DFT results

Within DFT-r2SCAN, the (10-12) coherent twin boundary in magnesium (Mg) (P6_3/mmc, no. 194) (remark: rough) is found to have a dilatation normal to the fault plane of 0.03 Å.
Within DFT-r2SCAN, the intrinsic SF on (111) in a disordered face-centred cubic Cu0.75Ag0.25 alloy (no solute enrichment or depletion) (remark: rough) is found to have a dilatation normal to the fault of 0.02 Å.